First-principles data

Measurements on Au2Al (γ) find a formation enthalpy of -104.7 kJ/mol.
Task: estimate the r²SCAN+SOC result for MoSi2-type Au$_2$Al.
Answer: formation energy -0.3 eV per atom

Q: What does r2SCAN meta-GGA give for the neutral point defect $\mathrm{V_{Zr}}$ in ZrTi$_2$N in Cmmm (periodic cell with 36 atoms)?
A: The density of states within about 0.4 eV of the Fermi level is 0.643 states/eV per atom.

As measured, undoped PbO (litharge (α, tetragonal), P4/nmm) has a band gap of 1.9 eV.
Task: estimate the r²SCAN+rVV10+SOC result for the point defect $\mathrm{Bi_{Pb}}$ (site 2 of 2) in lead(II) oxide in P6$_3$mc (substitution level 1/16).
Answer: calculated widest gap near the Fermi level 1.611 eV and calculated gap between filled and empty levels 0.000 eV

Task: estimate the HSE06 hybrid DFT result for the point defect $\mathrm{Se_{As}}$ (site 3 of 3) in Al$_6$P$_2$As$_3$Sb in P3m1 (substitution level 1/12).
Answer: calculated gap between filled and empty levels 0.000 eV